Computed values

Compound & Symmetry & Method & Remark & Lowest zone-center optical phonon frequency (negative if imaginary) [cm-1] \\
\hline
Zr2MnCu & P4/mmm & PET-OMat-S (machine-learned potential) & - & 93.79 \\
Nb4 Si3 Ta1 & I4/mcm, No. 140 & PBEsol & - & 108.1 \\
As1 Ga3 N1 P1 & Imm2, No. 44 & PET-OMAD-S+D3(BJ) (machine-learned potential) & - & 73.02 \\
Cu4 Rh1 Zn5 & P4/mmm, No. 123 & PBEsol & - & 69.97 \\
Ni2 Pd1 Sc4 Zn1 & R-3m, No. 166 & PBEsol & - & 78.57 \\
P1 Se2 Ti2 & R-3m, No. 166 & rVV10 & - & 92.24 \\
Fe4 Mn3 & I4/mmm, No. 139 & PBEsol & - & 140.5 \\
Al4 Mg1 Pd5 & P4/mmm, No. 123 & PBEsol & - & 61.31 \\
Co1 Fe3 Mn1 Ni1 & P4mm, No. 99 & MEAM (force field) & - & 81.80 \\
Cu2 Hf1 Sc3 & P4mm, No. 99 & PBEsol & - & 75.27 \\
NbW2Ge2Si4 & I4mm & PBEsol & - & 106.6 \\
Ta2AuAl & P4/mmm & BEEF-vdW & - & 84.78 \\
S2 Sb2 Te1 & R3m, No. 160 & rVV10 & - & 36.22 \\
Fe1 N6 Ti5 & C2/m, No. 12 & MACE-MPA-0 (machine-learned potential) & not the ground state & -84.61 \\
B1 Ga3 In1 P5 & R3m, No. 160 & PET-MAD-S 1.6+D3(BJ) (machine-learned potential) & - & 47.89 \\
Ge1 La1 Ni1 & P63/mmc, No. 194 & PET-OMat-S (machine-learned potential) & - & 70.66 \\
Ga4 Mg1 Sr1 & P-6m2, No. 187 & PET-OMat-S (machine-learned potential) & - & 51.73 \\
Nb5CrMn4 & P4/mmm & PET-OMat-S (machine-learned potential) & - & 56.47 \\
Ag2GeS2Te & Imm2 & SevenNet-0 (machine-learned potential) & - & 22.38 \\
Y2ZnAl & P4/mmm & SevenNet-l3i5 (machine-learned potential) & - & 97.77 \\
Ba1 Cr1 F8 Sr2 & P-1, No. 2 & PBEsol & - & 76.21 \\
Co2PdSi2 & P4/mbm & PBEsol & - & 26.30 \\
NbMo4 & Fmmm & PET-MAD-S 1.6 (machine-learned potential) & - & 82.88 \\
MgZnGa & C2/m & PET-MAD-S 1.6 (machine-learned potential) & - & 72.01 \\